DFT-r2SCAN predicts that NiCu [I41/amd] has a ρ × λ (worst axis) of 9.61 ×10⁻¹⁶ Ω m² and a transport spin polarization of 65 %.
r²SCAN+rVV10 gives SrCa2PbBr8 [P2/m] a cell volume per atom of 34.3 Å³ per atom.
DFT-r2SCAN gives Li2CeMgSe4 [P2/m] an enthalpy of formation of -1.59 eV/atom.
DFT-r2SCAN gives K2SO3 (potassium sulphite) [P-3m1] an electron DOS effective mass of 3.4 m0, an effective density of states in the conduction band at 300 K of 1.6e+20 per cm³, an energy separation to the next conduction band of 0.45 eV, a mh of 8.9 m0, a hole DOS effective mass of 9.5 m0 and an effective density of states for holes at T = 300 K of 7.3e+20 per cm³.